Cs3RbBa4As2Sb2 [I4mm] was studied in LDA (remark: doubtful: it includes the strain energy of another functional's geometry), where its ΔH<sub>mix</sub> relative to Cs<sub>2</sub>Ba<sub>2</sub>AsSb (P4mm) and Rb<sub>2</sub>Ba<sub>2</sub>AsSb (P4mm) equals 0.260 meV per atom.
Within LDA, the (100) surface of Sn5SSe4 [C2/m] (12.1 Å film) is found to have an electron affinity of 4.3 eV.
Within HSE06, a neutral Ca-on-In antisite defect in intermetallic Ca<sub>4</sub>Zn<sub>3</sub>In [I4/mmm, No. 139] (32-atom supercell) is found to have a density of states within about 0.4 eV of the Fermi energy of 0.554 states/eV per atom.
Within r2SCAN, intermetallic Fe<sub>5</sub>Co<sub>3</sub> [R-3m, No. 166] is found to have a length of lattice vector a of 4.007 Å and a c-axis length of 19.66 Å.
Within PBEsol, the (100) surface of InAu3Sn [Pmmn] (11.1 Å film) (remark: doubtful) is found to have a density of states within about 0.2 eV of the Fermi energy of 0.420 states/eV per atom.
A neutral vacancy on the Pd sublattice in intermetallic ScTiPd<sub>2</sub> [P4/mmm, No. 123] (32-atom supercell) was studied in r2SCAN, where its density of states within about 0.4 eV of the Fermi energy equals 1.045 states/eV per atom.
Within r2SCAN, a neutral Zr-on-Cu antisite defect in Zr<sub>2</sub>CuTe<sub>4</sub> (zirconium copper telluride) [Fd-3m, No. 227] (28-atom supercell) is found to have an average outward movement of the atoms coordinating the defect site of 0.200 Å and a largest displacement of a host atom of 0.374 Å.
Within HSE06, a neutral Sn-on-Se antisite defect (next to 2 Sn and 1 Ti) in Sn<sub>2</sub>Ti<sub>2</sub>S<sub>5</sub>Se<sub>3</sub> [Cm, No. 8] (24-atom cell, μ<sub>i</sub> = μ<sub>i</sub>(pure element)) (remark: doubtful: it includes the strain energy of another functional's geometry) is found to have an E<sub>form</sub> of 0.0 eV.
Within mTASK, ordered Mg<sub>0.5</sub>Hg<sub>0.5</sub>S [Cm, No. 8] is found to have a harmonic mean of the directional hole effective masses of 0.872 mₑ.
Within r2SCAN, Ti<sub>2</sub>NbP (titanium niobium phosphide) [Cmcm, No. 63] is found to have an enthalpy of formation of -0.9 eV atom⁻¹.
Pd2SeS [P42] was studied in r2SCAN, where its mass per unit volume equals 7.174 g cm⁻³, its mean distance to the closest neighbouring atom equals 2.388 Å, its length of lattice vector a equals 6.638 Å, its c-axis length equals 6.806 Å, its mean Se–neighbor distance (4 nearest neighbors) equals 2.421 Å and its mean S–neighbor distance (4 nearest neighbors) equals 2.397 Å.
A (010)-oriented surface of ordered Zr<sub>0.5</sub>Ti<sub>0.5</sub>Si<sub>2</sub> [P-1, No. 2] (15.1 Å slab) was studied in PBEsol, where its density of states within about 0.2 eV of the Fermi energy equals 0.379 states/eV per atom.